First-principles data

orthorhombic magnesium nickel silicide (Mg₃Ni₂Si₃) (space group Cmcm) by DFT-r2SCAN => plasma frequency 4.75 eV, rms Fermi velocity 6.20 ×10⁵ m/s, resistivity times mean free path 14.2 ×10⁻¹⁶ Ω m², lowest plasma frequency 4.03 eV, highest plasma frequency 5.56 eV, resistivity times mean free path along best axis 11.2 ×10⁻¹⁶ Ω m²
Sr2MgSi2O7 (space group P21/c) by DFT-r2SCAN => electron density of states mass 0.45 m_e, effective density of conduction states at 300 K 7.6e+18 per cm³, distance to the next conduction band 1.67 eV, hole mass 5.9 m_e, hole density of states mass 4.6 m_e, effective density of valence states at 300 K 2.5e+20 per cm³